{"compound": "ThOs2P2", "space_group": "Pnma, orthorhombic", "method": "r2SCAN+rVV10", "crystallographic density Dx [g/cm^3]": 13.60, "E_compound − E_competing phases [meV per atom]": -23, "E_coh [eV per atom]": 7.04}
{"compound": "ScAlTiO5", "space_group": "Pnma, orthorhombic", "method": "hybrid DFT (HSE06)", "atomic volume [Å3/atom]": 11.3}
{"compound": "Fe2O3", "space_group": "Imma", "method": "r2SCAN+U", "bulk modulus [GPa]": 170, "measured": "Fe2O3 (hematite, R-3c): bulk modulus 199 GPa (diamond-anvil powder XRD)"}
{"compound": "TlTaO3", "space_group": "R3m, rhombohedral", "method": "DFT (r2SCAN)", "crystallographic density Dx [g/cm^3]": 10.70, "E_coh [eV per atom]": 6.10}
{"compound": "karrooite (magnesium dititanate)", "space_group": "Cmcm, orthorhombic", "system": "(100) surface", "method": "DFT (PBEsol)", "γ_surf [J/m2]": 0.90}
{"compound": "NiHg3", "space_group": "Pm-3m, cubic", "method": "a learned potential, on a structure that the potential relaxed and DFT didn't", "V_MLIP (MLIP-relaxed geometry, not DFT-relaxed) [Å3/atom]": 17.79, "ΔEf with both energy and relaxation from an ML potential instead of DFT [eV per atom]": 0.132, "MLP-predicted formation energy with respect to competing phases for a structure relaxed by the MLP only, without DFT [meV per atom]": 189}
{"compound": "KPd4As2", "space_group": "R-3m", "method": "DFT (r2SCAN)", "E_form [eV per atom]": -0.41}
{"compound": "AlTi2Se4", "space_group": "C2/m, monoclinic", "method": "r2SCAN+rVV10", "atomic volume [Å3/atom]": 19.5}